Calculated properties

LDA run on Sn4Ge2S3Te3 [No. 6], neutral H interstitial, vs. pure elements, 24 atoms/cell (remark: doubtful: it includes the strain energy of another functional's geometry) finished: formation energy = 0.82 eV
r2SCAN run on BiAuO2, (001) thin film, thickness t ≈ 12 Å (ordered-cell indices) finished: ionization energy = 4.89 eV
PBEsol run on WNbSiC3 [No. 156], neutral antisite Nb on the Si sublattice, 24-atom supercell (remark: doubtful: the average over energy may be far from the value at the Fermi level itself, and can even change the other way) finished: density of states within about 0.4 eV of the Fermi level = 0.419 states/eV per atom
r2SCAN+D3(BJ) run on Os2O2BrCl3 [No. 5] finished: energy of mixing from OsOCl2 and OsOBr2 in the Immm structure = 2.122 meV/atom
HSE06+D3 run on ZnSnS2 [No. 8], freestanding sheet, 1 layer thick (remark: doubtful) finished: electron affinity = 3.81 eV
r2SCAN run on Zn2HgCdS4 [No. 6], Cd-site Al, 1/4 substitution finished: substitution energy = -0.19 eV
PBEsol run on Ga3PAs2 [No. 36] finished: formation energy = -0.33 eV per atom
HSE06 run on Sc5Si3 [No. 193] finished: density of states within about 0.4 eV of the Fermi level = 0.444 states/eV per atom
r2SCAN run on AuTi4N3 [No. 194] finished: density of states within about 0.4 eV of the Fermi level = 0.434 states/eV per atom
TASK run on Sr2CaWN4 [Pmn21], neutral Ca-on-W antisite, 32-atom cell (remark: doubtful: differences from other cells or methods may come from unequal k-meshes, smearings or other settings) finished: largest spin moment on one atom = 0.685 μB
HISS run on Cd3Mg2Te5 (100) [No. 44], 4.6-Å-thick slab finished: ionization energy = 6.39 eV
LDA run on Hf3S2Se2Te2 [C2], sheet, 2 layers finished: calculated band gap = 0.22 eV
LDA run on Al6NiTi (010) [No. 12], 3.9-Å-thick slab (remark: doubtful: the smearing may have much effect on the result) finished: magnetic moment = 0.07 μB per atom
r2SCAN run on D022 Pd3Ta, Pd-site Lu (site 1 of 2), 1/27 substitution finished: density of states within about 0.4 eV of the Fermi level = 0.446 states/eV per atom
r2SCAN run on Zr2HfAl4C6 (0001) [No. 166], 16.3-Å-thick slab finished: mean distance to the nearest neighbour = 2.126 Å, distance between the film's outermost nuclei = 14.31 Å, shortest distance between two atoms = 1.934 Å
N12 run on BaYCuNiO5 [P4mm], neutral O interstitial, 36-atom cell finished: density of states within about 0.4 eV of the Fermi level = 0.352 states/eV per atom